r2SCAN predicts that an O atom (bonded to 1 Ga and 2 Zn; to 1 In, 1 Ga and 1 Zn without the defect; 2.87 Å from the defect) at interstitial H (charge -1; as a hydroxyl; nearest metals Zn at 2.4 Å, Ga at 2.6 Å, In at 2.6 Å, In at 2.7 Å and Ga at 2.9 Å) in InGaZnO4 in a low-density amorphous state at 5.24 g/cm³ (remark: not checked against measurements; a learned potential made the glass; metals trap two of the electrons, and in HSE06 such forms are almost never as stable as charge +1; without the cell's charged background, about 0.2 eV higher per unit of positive charge; with the core hole its sign may differ) has an initial-state O 1s core-level shift (CLS) from the mean O binding energy in the defect-free film of -0.75 eV and an initial-state O 1s core-level binding energy shift relative to the same atom in the defect-free structure of -0.45 eV.

r2SCAN on r2SCAN+rVV10 geometries predicts that a C atom (in C3H7O2Si; bonded to H and 2 O) of the adsorbed product of the step O-SiMe2(NMe2)* + HCOOH → O-SiMe2(O2CH)* + HNMe2 (earlier: SiMe2(NMe2)2 binds at O-H and loses NMe2 as HNMe2) on SiO2(101) (α-cristobalite, single SiOH: 4.9 nm⁻²) (surface coverage 0.61 nm⁻²) (remark: the product may have lower forms; less sure, as electrons probably drifted into a level that the hole pulls down) has a q_Bader(C) with the core hole (hole charge included) of 0.54 e and a Bader electron gain ΔN of the adsorbate in response to core ionization (overestimates the transferred charge) of 0.14.

rev-vdW-DF2 predicts that CH2CHC* → CHCHC* + H* on Mo(321) (remark: not checked against measurements) has a ΔE of reaction with adsorbates at infinite separation of -0.38 eV.

LDA on r2SCAN+rVV10 geometries predicts that a slab model of the tetragonal HfO2 (100) surface (P42/nmc, free-standing, 8 cation layers) (uncapped and unpassivated, modeled in a 1×2 cell, hkl referred to a 3.6 × 3.6 × 5.2 Å unit cell) (remark: not checked against measurements; it may have no barrier to the lower form; only metastable) has a surface energy per unit area (mean of both faces) of 1.81 J/m^2, a relative energy ΔE referenced to monoclinic P21/c bulk of 634.7 meV per cation and an absolute electrostatic potential energy difference between the vacuum regions on either side of the slab of 0.44 eV.

optB88-vdW//rev-vdW-DF2 predicts that the reaction CH3OH* → CH3* + OH* on Ru(0001) precovered with 1.3 (EtCp) per nm² (1.59 nm² surface supercell) (remark: the same calculation in rev-vdW-DF2 missed its lab check on clean surfaces' barriers; only an estimate, as no saddle converged) has an activation barrier relative to the adsorbed reactant of 1.40 eV, a reverse E_a relative to isolated adsorbed products of 2.17 eV and a saddle-point energy with respect to the gaseous reactant of 0.71 eV.